## MgNiAs [No. 129]
DFT-r2SCAN results
average net Bader charge per Mg atom: 1.62 e
average net Bader charge per Ni atom: -0.27 e
average net Bader charge per As atom: -1.35 e